Relaxed structures from a DFT study of the aqueous cleavage of the Si-C bond of Si(OH)F2-CH2SiH3 (a cluster model of SiC or SiCO) by HF; 3 further explicit waters

They can include metastable forms and fragments. Learned potentials proposed many of the starting structures.

The products' complex (1 C, 3 F, 13 H, 4 O and 2 Si atoms, singlet), relaxed in B3LYP-D4 in a continuum of water:
23
pbc="F F F"
O 1.412 -0.374 -0.741
Si 1.772 0.813 -1.726
F 0.514 1.467 -2.438
F 2.756 0.384 -2.899
C -0.816 1.961 0.82
Si -2.32 1.116 0.1
F 2.516 1.961 -0.925
O -0.398 -2.176 -1.036
O -0.627 -2.163 1.851
O 1.733 -0.614 2.067
H 0.703 -1.085 -0.908
H -0.362 2.643 0.083
H -1.097 2.553 1.705
H -2.968 0.231 1.103
H -1.969 0.286 -1.081
H -3.329 2.119 -0.339
H 0.188 -1.644 2.024
H -1.173 -1.853 -1.527
H -0.109 -2.978 -1.502
H -0.643 -2.243 0.879
H -0.061 1.221 1.125
H 2.518 -1.145 2.268
H 1.761 -0.48 1.098
